Calculated properties

CaRuRhAs2 in I-4m2
functional: HSE
C33: 121.5 GPa
C44: 53.46 GPa
Voigt-Reuss-Hill Poisson ratio ν_VRH: 0.257
aggregate compressional wave velocity VP: 5.109 km s⁻¹
polycrystalline transverse sound velocity: 2.921 km s⁻¹
elastic Debye temperature θD: 370.9 K

Cu1 Ge1 Si1 Ti1 in P4/nmm
functional: HSE
C33: 209.2 GPa
C44: 104.5 GPa
Voigt-Reuss-Hill Poisson ratio ν_VRH: 0.232
aggregate compressional wave velocity VP: 6.392 km s⁻¹
polycrystalline transverse sound velocity: 3.776 km s⁻¹
elastic Debye temperature θD: 513.6 K

Al3 Mg1 Ru2 in P4/mmm
functional: HSE
C33: 134.5 GPa
C44: 113.6 GPa
Voigt-Reuss-Hill Poisson ratio ν_VRH: 0.197
aggregate compressional wave velocity VP: 6.629 km s⁻¹
polycrystalline transverse sound velocity: 4.073 km s⁻¹
elastic Debye temperature θD: 546.7 K

K1 Sr4 in R-3m
functional: GGA-PBEsol
C33: 25.54 GPa
C44: 4.58 GPa
direction-averaged ωp: 2.667 eV
basal-plane Drude plasma energy ħω_p: 2.695 eV
c-axis unscreened plasma energy: 2.609 eV
⟨ρλ⟩ (orientational average): 29.07 10⁻¹⁶ Ω m²

Si8 Ti1 V1 W2 in P4/mmm
functional: GGA-PBEsol
C33: 438.5 GPa
C44: 208.8 GPa
Voigt-Reuss-Hill Poisson ratio ν_VRH: 0.182
aggregate compressional wave velocity VP: 7.532 km s⁻¹
polycrystalline transverse sound velocity: 4.698 km s⁻¹
elastic Debye temperature θD: 651.2 K

GeSi2 in I-4m2
functional: r²SCAN
C33: 154.8 GPa
C44: 80.13 GPa
Voigt-Reuss-Hill Poisson ratio ν_VRH: 0.203
Vickers hardness HV from an empirical formula: 9.985 GPa
aggregate compressional wave velocity VP: 7.207 km s⁻¹
polycrystalline transverse sound velocity: 4.402 km s⁻¹

La1 Sb1 Sn2 in P4/mmm
functional: HSE
C33: 67.10 GPa
C44: 29.41 GPa
Voigt-Reuss-Hill Poisson ratio ν_VRH: 0.329
aggregate compressional wave velocity VP: 3.470 km s⁻¹
polycrystalline transverse sound velocity: 1.750 km s⁻¹
elastic Debye temperature θD: 193.5 K

Ba2 O9 Sc4 Sr1 in R-3m
functional: GGA-PBEsol
C33: 271.1 GPa
C44: 47.41 GPa
frequency of the highest optical mode at Γ in the computed cell: 741.6 1/cm
Voigt-Reuss-Hill Poisson ratio ν_VRH: 0.280
aggregate compressional wave velocity VP: 6.542 km s⁻¹
polycrystalline transverse sound velocity: 3.619 km s⁻¹